Calculations on a surface Ir atom (bonded to 2 H and 9 Ir; level with the adsorbate-free surface's top heavy atom) beside reacted trisilylamine (split into H3NSi3 (on Ir) and 6 × H (on Ir)) on clean Ir(111) surface (coverage 0.98 per nm²) with RPBE ΔSCF on r²SCAN+rVV10 geometries (remark: its lab check passed, but had no case like this; other products may be lower) yield a core-level Ir 4f7/2 binding energy (from the Fermi level, calibrated to one measured line) of 60.36 eV and a core-level Ir 4f7/2 binding-energy shift (relative to the substrate's own line) of -0.45 eV.